r²SCAN gives Al (space group Fm-3m) (under a constant hydrostatic pressure of 4 GPa, in shear on (111) along [11-2], other stresses relaxed, stress and strain counted from the hydrostatic state) a strain enthalpy at 1.4% shear strain of 0.5 meV atom⁻¹, a strain enthalpy at 3.5% shear strain of 2.8 meV atom⁻¹, a strain enthalpy at 7% shear strain of 10.7 meV atom⁻¹, a strain enthalpy at 10.5% shear strain of 22.6 meV atom⁻¹ and a strain enthalpy at 14% shear strain of 36.7 meV atom⁻¹.
r2SCAN+rVV10 gives a free-standing (011) film of 8 cation layers cut from monoclinic (P21/c) Hf0.5Zr0.5O2 (Hf and Zr in alternate planes, with 3 H2O taken up on each face per 38 Å² cell) (remark: not checked against measurements; sensitive to the arrangement of H) an average cation Bader charge in cation layer 7 (counted from the surface with the higher vacuum level) of 2.66 e and an average cation Bader charge in cation layer 8 (counted from the surface with the higher vacuum level) of 2.69 e.
HSE06 gives the Li_{Zn}-F_{O} complex in InGaZnO4 (indium gallium zinc oxide) (space group P2/m) (Ga and Zn ordered in rows, charge +2, spin 1, on the O site with 3 In and 1 Zn at a mean 2.12 Å, about C1 symmetry, nucleus: In with 6 O at 2.14 to 2.23 Å, 4.56 Å from the atom with the most spin) (remark: the isotropic part lacks core polarization) an isotropic part of the ¹¹⁵In hyperfine interaction of -14.8 MHz and a b(¹¹⁵In) (A∥ = a + 2b) of 0.23 MHz.
harmonic transition-state theory on RPBE//rev-vdW-DF2 gives NH3* → NH2* + H* on acac-precovered Ir(111) (3.1 acac/nm²) (1.61 nm² cell, acac: acetylacetonate) (remark: the layer rearranges into a higher form than its reference, and a lower one may exist; the layer has a lower arrangement that the search missed; the layer rearranges into a lower form than its reference; the search may have missed a lower arrangement of the layer) a 200 °C forward rate constant, log10(k/s⁻¹) of 0.3, a 300 °C forward rate constant, log10(k/s⁻¹) of 2.6 and a 400 °C forward rate constant, log10(k/s⁻¹) of 4.2.
r²SCAN predicts that the Cu_{i}-N_{O} complex in α-quartz silicon(IV) oxide (space group P3221) (in the q = 0 charge state) has an avg. Bader charge (2 Si sites, 2.1 Å from defect center) of 3.22 e, an avg. Bader charge (2 O sites, 2.6 Å from defect center) of -1.64 e, an O Bader charge (one atom, 2.8 Å from the defect center) of -1.59 e, an O Bader charge (one atom, 3.0 Å from the defect center) of -1.63 e, an avg. Bader charge (3 O sites, 3.1 Å from defect center) of -1.64 e and an O Bader charge (one atom, 3.2 Å from the defect center) of -1.63 e.
r²SCAN gives the H_{i}-v_{B} complex in h-boron nitride (at the measured lattice, charge -1, C2v symmetry, local vibrational mode: the only one, mainly a stretch of N-H) a single-mode anharmonic fundamental ν01 of 3006 cm^-1, an anharmonic first-overtone frequency of 5740 cm^-1, an anharmonically corrected fundamental band position after H-to-D exchange of 2254 cm^-1, an anharmonic H/D frequency ratio of 1.334 and a relative frequency shift due to anharmonicity Δν_anh/ν_harm of -7.6 %.
HSE06 gives a-InGaZnO (In:Ga:Zn = 1:2:1) with one O atom replaced by N (on a fourfold-coordinated O site with Zn (1.93, 1.94, 2.01 Å) and Ga (2.02 Å) neighbors in the pristine host) (remark: a learned potential made the glass; not checked against measurements, and a related check on crystals missed; a single hole may be bound too weakly; one site in one model) a (0/+1) CTL below the CBM of 0.94 eV, a (−1/0) CTL below the CBM of 0.83 eV, a (0/+1) CTL above the VBM of 1.62 eV and a (−1/0) CTL above the VBM of 1.73 eV.
r2SCAN+rVV10 predicts that a self-standing TiO2(010) film of 4 cationic layers derived from the bulk brookite structure (indices based on a 9.2 × 5.4 × 5.1 Å unit cell, bare surfaces) (remark: the same calculation in HSE06 missed its lab check; the k-mesh can miss a band edge) has a bulk-referenced ionization potential (average of the two surfaces) of 7.37 eV.
HSE06 on r2SCAN geometries predicts that a Ga atom (bonded to 4 O; 3.65 Å from the defect) at interstitial H (charge -1; as H on metal; nearest metals Ga at 1.6 Å, Zn at 1.8 Å, Ga at 2.9 Å, Ga at 3.2 Å and Zn at 3.2 Å) in amorphous Ga-Zn-O with Ga:Zn = 2:1 (remark: such values missed their lab check; a learned potential made the glass; usually not the lowest form at this charge; includes a lasting rearrangement of the glass; the sign means little, as η is near 1) has a nuclear quadrupole coupling constant C_Q of ⁷¹Ga of -16.1 MHz.
LAK + Boltzmann transport with a constant mean free path predicts that RhBi2 (space group P21/c) (r2SCAN structure, axes b < a < c) (remark: the same calculation in r2SCAN missed its lab check; so anisotropic that a polycrystal's value can lie far from the mean) has an apparent charge-carrier density from the modulus of the mean Hall constant at 295 K of 0.507 ×10²² cm⁻³ and a μH/λ at 295 K (mean free path λ in nm) of 1.84 cm² V⁻¹ s⁻¹.
r2SCAN-D4//ωB97X-D3(BJ) gives ion-pair dissociation of gaseous Pt(O2CH) into Pt⁺ and O2CH⁻ by electron impact (remark: not checked against measurements; includes a large, rough spin-orbit shift) a thermodynamic threshold (T = 0 K) of 8.99 eV.
harmonic transition-state theory on rev-vdW-DF2 gives the loss of one F atom from adsorbed AlH3F to the W(110) surface, leaving AlH3* and F* (remark: this method missed its lab check on barriers) a 200 °C forward rate constant, log10(k/s⁻¹) of 1.5, a 300 °C forward rate constant, log10(k/s⁻¹) of 3.5, a 400 °C forward rate constant, log10(k/s⁻¹) of 4.9 and a log10 of the site-normalized backward rate constant in s⁻¹ at unit coverages, 300 °C of 11.2.